Crystal  Symmetry  Method  Calculated energy band gap [eV]
Rb3Mg2Cl7  I4/mmm  G0W0 with spin-orbit coupling  8.10
TlLa5Te8  I-4  DFT-HSE06  1.64